monoclinic strontium palladium germanide (Sr3Pd2Ge4) (space group C2/m, monoclinic); DFT (r2SCAN); Sr 4d projected DOS at the Fermi level (states/eV per Sr atom) 0.32; Pd 4d projected DOS at the Fermi level (states/eV per Pd atom) 0.24; Ge 4s projected DOS at the Fermi level (states/eV per Ge atom) 0.030; Ge 4p projected DOS at the Fermi level (states/eV per Ge atom) 0.42
trigonal europium manganese phosphide (EuMn2P2) (space group P-3m1, trigonal); DFT (r2SCAN); plasma frequency 1.46 eV; Fermi velocity vF (rms) 2.16 ×10⁵ m/s; product of resistivity and mean free path 55.5 ×10⁻¹⁶ Ω m²; lowest Drude plasma frequency 0.40 eV; Drude plasma energy (maximum over directions) 1.76 eV; product of resistivity and electron mean free path along the most favourable axis 38.2 ×10⁻¹⁶ Ω m²
orthorhombic intermetallic Sc3Hf (space group Pmm2, orthorhombic); DFT (r2SCAN); second-order elastic constant C44 40.2 GPa; second-order elastic constant C55 40.7 GPa; second-order elastic constant C66 36.1 GPa
orthorhombic intermetallic La5RuGa2 (space group Pbam, orthorhombic); DFT (r2SCAN); spectral extent of optical hyperbolicity 0.00 eV; ⟨ε2^inter⟩ (800–2500 nm) 42
Ca2NiPt3Al4 (space group P-4m2); DFT (r2SCAN); Re(ε) at 633 nm -10; Im(ε) at 633 nm 13
rhombohedral intermetallic Fe3Co2Ga3 (space group R3m, rhombohedral); DFT (r2SCAN); d ln M/d ln V 0.87; bulk modulus B 159 GPa
rhombohedral Cr2GeVTe6 (space group R3, rhombohedral); r²SCAN+rVV10; volume magnetization μ0M 0.33 T; electron spin polarisation at εF 57 %
monoclinic chromium tantalum sulfide (CrTa2S6) (space group C2/m, monoclinic); r²SCAN+rVV10; CB effective mass mn* within the layers 0.83 mₑ; electron effective mass for density of states calculations 3.7 mₑ; effective density of states at the conduction band edge at 300 K 1.8e+20 cm^-3; splitting between the lowest CB and the next like-spin CB 0.25 eV; hole effective mass mh* 0.38 mₑ; in-plane hole mass 0.26 mₑ
orthorhombic intermetallic ZrRu6Al5 (space group Immm, orthorhombic); DFT (r2SCAN); unscreened free-electron (Drude) plasma energy 4.40 eV; minimum unscreened plasma energy over polarizations 3.86 eV; energy of the lowest-lying plasmon 22.19 eV; total solar absorptance of an opaque surface 42 %; daylight transmittance of a 10 nm film 42 %; spectral extent of optical hyperbolicity 0.00 eV
Mg2RhAl4Ge2 (space group I4/mmm); DFT (r2SCAN); modulus of the germanium nuclear quadrupole coupling e²Qq/h 18.7 MHz; highest nuclear quadrupole resonance frequency of germanium 3.12 MHz
rhombohedral PrZnPO; DFT (r2SCAN); mean Bader atomic volume of praseodymium 18.4 Å^3; mean Bader atomic volume of zinc 13.6 Å^3; mean Bader atomic volume of phosphorus 25.4 Å^3; mean Bader atomic volume of oxygen 15.1 Å^3
LiEuAsS3 (space group P21/c); DFT (r2SCAN); shear modulus 22.8 GPa; Young modulus 56.8 GPa; Poisson's ratio σ 0.25; density ρ 4.22 g cm⁻³; bulk modulus B 36.3 GPa; universal elastic anisotropy index 0.44
tetragonal strontium europium chloride (Sr3EuCl8) (space group I4/mmm, tetragonal); r²SCAN+rVV10; electron effective mass for density of states calculations 0.69 mₑ; effective density of states at the conduction band edge at 300 K 1.4e+19 cm^-3; splitting between the lowest CB and the next like-spin CB 0.07 eV; energy of the opposite-spin conduction band minimum above the CBM 0.20 eV; hole density-of-states effective mass 18 mₑ; VB effective density of states at 300 K 1.9e+21 cm^-3
NaAmBO3 (space group C2/m); DFT (r2SCAN); density of states at the Fermi energy including spin-orbit interaction 0.23 per eV per atom
triclinic chromium oxide (Cr2O5) (space group P-1, triclinic); r²SCAN+U+rVV10; cell volume per atom 13.1 Å³ per atom
cubic cesium thallium lutetium fluoride (Cs2TlLuF6) (space group Fm-3m, cubic); DFT (r2SCAN); EFG tensor eigenvalue Vzz for Cs 0.00 ×10²¹ V/m²; EFG tensor eigenvalue Vzz for Tl 0.00 ×10²¹ V/m²; EFG tensor eigenvalue Vzz for Lu 0.00 ×10²¹ V/m²; EFG tensor eigenvalue Vzz for F 1.39 ×10²¹ V/m²; F quadrupolar asymmetry parameter ηQ 0.00
tetragonal barium copper bismuth antimonide (BaCuBiSb) (space group P4/nmm, tetragonal); r²SCAN+rVV10; lightness (L*) 64; redness (a*) 16; CIELAB b* -3; chroma C* 17
monoclinic C20H18O2 (space group P21/c, monoclinic); r²SCAN+rVV10; shortest C–H bond length 1.08 angstrom; shortest C–O bond length 1.36 angstrom; nearest-neighbour spacing d(C–C) 1.39 angstrom
orthorhombic rubidium erbium copper sulfide (RbEr2Cu3S5) (space group Cmcm, orthorhombic); DFT (r2SCAN); mean Bader atomic volume of rubidium 25.0 Å^3; mean Bader atomic volume of erbium 14.2 Å^3; mean Bader atomic volume of copper 13.8 Å^3; mean Bader atomic volume of sulfur 25.3 Å^3
trigonal InSnAsSe (space group P3m1, trigonal); r²SCAN+rVV10; mean Bader atomic volume of indium 24.2 Å^3; mean Bader atomic volume of tin 27.9 Å^3; mean Bader atomic volume of arsenic 31.1 Å^3; mean Bader atomic volume of selenium 33.3 Å^3
monoclinic rubidium potassium molybdenum oxide (Rb2KMoO4) (space group C2, monoclinic); r²SCAN+U; hole effective mass along [100] 4.2 mₑ; out-of-plane hole effective mass (⊥ ab) 15 mₑ; b-axis hole mass mh,b 20 mₑ
monoclinic lithium magnesium uranium telluride (Li2MgUTe4) (space group P2/m, monoclinic); r²SCAN+rVV10; density of states at the Fermi energy including spin-orbit interaction 0.27 per eV per atom
monoclinic SnV(PO4)2 (space group P21/m, monoclinic); r²SCAN+U; second-order elastic constant C11 116 GPa; second-order elastic constant C12 24.4 GPa; second-order elastic constant C13 34.9 GPa; second-order elastic constant C22 135 GPa; second-order elastic constant C23 3.0 GPa; second-order elastic constant C33 118 GPa
trigonal bismuth nickel selenide (BiNiSe) (space group P3m1, trigonal); r²SCAN+rVV10; lightness (L*) 82; redness (a*) -5; CIELAB b* 2; chroma C* 6
KAt (space group Fm-3m); r²SCAN+rVV10 shifted to the HSE06 gap; refractive index in the long-wavelength limit 1.82; clamped-ion dielectric permittivity ε(∞) 3.30; refractive index at 589 nm 1.87; V-number 20; photon energy hν at the 1 per micron onset of direct absorption 3.95 eV; calculated onset–gap separation (E_onset − E_gap) 0.01 eV
Zr2MnZn6 (space group P-3m1); DFT (r2SCAN); magnetization M 0.00 μB per atom
NaUSn2S6 (space group R3); r²SCAN+rVV10 shifted to the HSE06 gap; no(589 nm) 3.14; refractive index for 589 nm light polarised parallel to the c-axis 3.06
triclinic C10H10N8Ni (space group P-1, triclinic); r²SCAN+rVV10; shortest C–H bond length 1.08 angstrom; nearest-neighbour spacing d(N–N) 1.16 angstrom; shortest C–N bond length 1.34 angstrom; shortest Ni–N bond length 2.07 angstrom
triclinic C12H9ClN2O4 (space group P-1, triclinic); r²SCAN + spin-orbit coupling; spin splitting of the valence band 0.00 meV; linear-in-k valence-band spin-splitting parameter 0.00 eV Å; spin splitting of the conduction band 0.00 meV; conduction-band spin-splitting coefficient α 0.00 eV Å
monoclinic KPHSe3 (space group C2/m, monoclinic); hybrid DFT (HSE06); calculated minimum vertical gap between the valence and conduction bands 1.94 eV; calculated electronic band gap Eg with SOC included 1.82 eV
orthorhombic intermetallic La4Pd3Al (space group Pmm2, orthorhombic); DFT (r2SCAN); shear modulus 14.9 GPa; Young modulus 41.3 GPa; Poisson's ratio σ 0.38; density ρ 7.04 g cm⁻³; bulk modulus B 59.1 GPa; universal elastic anisotropy index 0.70
Pt(NO3)2 (space group P21/c); r²SCAN+rVV10; second-order elastic constant C46 -1.8 GPa